Formula	Symmetry	Functional	Drude plasma frequency [eV]	Root-mean-square Fermi velocity [×10⁵ m/s]	ρ·λ [×10⁻¹⁶ Ω m²]	Smallest principal plasma frequency [eV]	Largest principal value of ω_p [eV]	Resistivity–mean free path product along the best axis [×10⁻¹⁶ Ω m²]
BiAu3	#166	r²SCAN	3.61	5.41	21.7	3.46	3.91	19.5
Au2PdCa	#166	r²SCAN	4.57	7.32	18.4	3.98	4.83	17.6